formula; space group; system; theory; remark; energy of formation [eV per atom]
tetragonal SrCu₄Ga₄; I4/m; -; r2SCAN; -; -0.19
trigonal PtPdTe₃Se; P3m1; -; r2SCAN+D3(BJ); -; -0.38
orthorhombic SrCa₃Ge₂; Pmc2₁; -; r2SCAN; -; -0.72
Zr2CrN3; Immm; -; PET-OMat-S (machine-learned potential); -; -1.29
Hf3Zr2Ti2N7; C2/m; -; rev-vdW-DF2; doubtful: it includes the strain energy of another functional's geometry; -2.04
trigonal Hf₃ZrAl₂; P3̄m1; -; HSE06; -; -0.31
monoclinic Zr₂SSe₂Te; Cm; 2D sheet, 1-layer slab; rVV10; -; -1.18
orthorhombic Cs₈Rb₂KNaAs₄; Imm2; -; r2SCAN; doubtful: it includes the strain energy of another functional's geometry; -0.42
rhombohedral TiCo₂Al₂; R3m; -; HSE06; doubtful: it includes the strain energy of another functional's geometry; -0.13
Y2AgSe; Cmcm; -; optB86b-vdW; doubtful: it includes the strain energy of another functional's geometry; -1.11
tetragonal BaCa₃Pd; I4mm; -; PBEsol; -; -0.28
triclinic Zn₁₂SbAs₇O₂₄; P1; -; PBEsol; -; -1.39